Formula  System  Theory  Remark  Result
fcc Cu Σ5(210)[001] symmetric tilt grain boundary with substitutional P  one P atom per 0.14 nm² of boundary, pulled along its normal at 0 K with the lateral lattice held, 30-site bicrystal 3.6 Å across at its narrowest with boundaries 12 Å apart, strain counted from the clean bicrystal's length, tension positive  DFT (r2SCAN)  -  tensile stress at 0% strain 2.0 GPa; tensile stress at 3% strain 6.7 GPa; tensile stress at 6% strain 10.6 GPa; tensile stress at 9% strain 13.5 GPa; tensile stress at 9.75% strain 12.3 GPa; tensile stress at 10.5% strain 12.5 GPa
interstitial B at the Σ9 (221)[1-10] symmetric tilt grain boundary in CsCl-type NiAl  one B atom per 0.25 nm² of boundary, pulled along its normal at 0 K with the lateral lattice held, 56-site bicrystal 4.0 Å across at its narrowest with boundaries 14 Å apart, strain counted from the clean bicrystal's length, tension positive  RPBE  a lower structure of the boundary may exist; not fully relaxed; a rearranged structure's, as it has already given way in part  tensile stress at 27% strain 11.3 GPa